{"compound": "bare (10-10) surface of wurtzite ZnO", "system": "band of the antisymmetric Zn-O stretch of O bonded to Mo and three Zn (mixed with the antisymmetric Mo-O stretch of O bonded to Mo and three Zn; the higher in wavenumber of 2 such; one mode per cell) at the reacting site after the step MoO2Cl2 → MoO2Cl* + Cl*, lateral cell size 1.3 nm²", "method": "rev-vdW-DF2", "remark": "not checked against measurements; the product may have lower forms; less sure, as it couples to atoms that were held", "out-of-plane IR intensity per cell [km/mol]": 0.0}
{"compound": "hydroxylated bixbyite In2O3(111) bearing 3.4 bridging OH groups per nm²", "system": "reaction O-H* + SiH2Cl2 → O-SiH2Cl* + HCl (first ligand exchange), periodic cell with a 1.78 nm² cross section", "method": "HSE06-D3(BJ)//r2SCAN+rVV10", "remark": "not checked against measurements", "reaction energy ΔE at the best site sampled, with reactants and products at infinite separation [eV]": -0.79}
{"compound": "p(2×2) asymmetric-dimer phase of bare Si(100)", "system": "band of the Hf-N stretch of N bonded to two C and Hf (mixed with the rock of CH3 bonded to N; symmetric N-C stretch of CH3 bonded to N; the higher in wavenumber of 2 such; one mode per cell) at the reacting site after the step HfCp(NMe2)3 → Hf(C5H5)(NMe2)2* + NMe2*, lateral cell size 1.2 nm²", "method": "rev-vdW-DF2", "remark": "the product may have lower forms", "harmonic wavenumber [1/cm]": 527}
{"compound": "oxygen vacancy near the SiO2/Si(001) interface", "system": "5.9 Å into the amorphous SiO2 from interface 1, total charge 0, reaction: Si-Si + a free H atom → Si• + H-Si, or a bridge of H", "method": "RPBE", "remark": "one path at one site in one model; more than one step, with one saddle converged; r2SCAN's zero-point terms may not suit the hybrids; not checked against measurements", "TS energy vs. the neutral site alone plus a free H atom [eV]": 0.43}
{"compound": "biaxially strained (+3.0%) clean Si(001)-(2×1)", "system": "neutral In atom on Si's site, 2.51 nm² slab cell", "method": "HSE06-D3(BJ)//r2SCAN+rVV10", "remark": "r2SCAN+rVV10 missed its lab check; a bare dimer is flat rather than buckled in some state; a structure isn't fully relaxed; its electronic state is in doubt; on this stretched face a flat dimer may be lower; the reference has a trapped carrier, so it depends on that one's depth", "segregation energy from the ninth to the top atomic layer, negative if favourable [eV]": -1.74, "segregation energy from layer 9 to layer 3 (between dimer rows), negative if favorable [eV]": -0.85, "ΔE(9→4) between dimer rows, negative when favorable [eV]": -0.56, "energy of the atom in the sixth layer relative to the ninth layer [eV]": -0.21}
{"compound": "monoclinic HfO2", "system": "pair made of an aluminum substitutional on hafnium and a silicon substitutional on hafnium, charge 0, spin 1/2, about C1 symmetry, nucleus: Hf with 7 O at 2.02 to 2.29 Å, 2.15 Å from the atom with the most spin", "method": "HSE06", "remark": "a lower, rearranged state exists; the isotropic part lacks core polarization", "isotropic hyperfine coupling constant of ¹⁷⁷Hf [MHz]": -11.1, "¹⁷⁷Hf anisotropic hyperfine parameter b (A∥ = a + 2b) [MHz]": 1.26}
{"compound": "thermal ALD of HfSi on Si-terminated HfSi(210) (axes b < c < a) from Hf(CH3O)(MeCp)2(CH3), then Si3H8", "system": "doses: 10 Pa for 2 s then 100 Pa for 10 s, with 5 s purges", "method": "a mean-field microkinetic model on optB88-vdW//rev-vdW-DF2 (worse than guessing on published processes)", "remark": "this model missed its lab check; the model has no sink for the precursor's carbon, so any that stays limits growth; no growth of HfSi, with solid C favoured; that may be false, as this functional puts deposition too far uphill", "net Hf GPC at 100 °C [atoms/nm²]": 0.00, "net Si GPC at 100 °C [atoms/nm²]": 0.00}
{"compound": "surface Si3H8 splitting into SiH3SiH2 and SiH3, all adsorbed, on Ni/Si-terminated NiSi(111) precovered with 6.9 Cl per nm²", "system": "simulation cell of 1.16 nm² in the surface plane", "method": "harmonic transition-state theory on optB88-vdW//rev-vdW-DF2", "remark": "the same calculation in rev-vdW-DF2 missed its lab check on clean surfaces' barriers; an adsorbed state may be short-lived", "log₁₀ of the forward rate constant kf (s⁻¹) at 200 °C": -11.4, "log₁₀ of the forward rate constant kf (s⁻¹) at 300 °C": -7.4, "log₁₀ of the forward rate constant kf (s⁻¹) at 400 °C": -4.6}
{"compound": "amorphous Ga-Zn oxide (Ga:Zn = 2:1)", "system": "Zn atom (neighbours O at 1.96, 1.99 and 2.36 Å; nearest metal Zn at 2.86 Å; 1.81 Å from the defect) with the most spin in its sphere at an O vacancy (charge +1; the missing O was bonded to 2 Ga and 2 Zn; nearest metals Zn at 1.8 Å, Zn at 1.8 Å, Ga at 2.1 Å, Ga at 2.4 Å and Ga at 3.5 Å)", "method": "r2SCAN", "remark": "a learned potential made the glass; this form is never the stable one in HSE06", "s-orbital spin population in the atom's PAW sphere [electrons]": 0.100, "p-orbital spin population in the atom's PAW sphere [electrons]": 0.053, "d spin density integrated over the atom's PAW sphere [electrons]": 0.006}
{"compound": "2H-WS2", "space_group": "P63/mmc", "system": "vacancy of S, net spin 0 μB at charge 0 and 1 μB at charge -1", "method": "HSE06", "remark": "such values missed their lab check", "emission FWHM at 0 K for electron capture in charge state 0 [eV]": 0.10, "photoluminescence linewidth at 0 K for recombination of a valence-band hole with the defect in charge state -1 [eV]": 0.09}
{"compound": "amorphous oxide of In and Zn in the atomic ratio 5:1", "system": "In atom (neighbours O at 2.07, 2.15, 2.19, 2.29 and 2.42 Å; H at 1.91 Å; nearest metal In at 3.22 Å; 1.91 Å from the defect) at an O vacancy holding one H (charge -1; as H on metal; the missing O was bonded to 3 In; nearest metals In at 1.8 Å, In at 2.1 Å, In at 2.4 Å, In at 3.4 Å and In at 3.6 Å)", "method": "HSE06 on r2SCAN geometries", "remark": "such values missed their lab check, which had only other elements; a learned potential made the glass; it may ionize in a larger cell; metals trap two of the electrons, and in HSE06 such forms are almost never as stable as charge +1", "nuclear quadrupole interaction constant C_Q(¹¹⁵In) [MHz]": 243, "electric-field-gradient (EFG) asymmetry η": 0.73}
{"compound": "V_Si defect in the near-interface region of SiO2-on-Si0.75Ge0.25(110) with Si0.75Ge0.25 pseudomorphically strained to Si", "system": "z = 6.5 Å into Si0.75Ge0.25, with z = 0 at interface 2, site surrounded by 2 Ge and 2 Si nearest neighbours", "method": "HISS", "remark": "one site in one model; one charge is only metastable; a nearby site is lower; a lower state of another sort isn't counted; the same calculation in HSE06 missed its lab check", "(-1/-2) charge transition level above the VBM of Si0.75Ge0.25 [eV]": 1.27}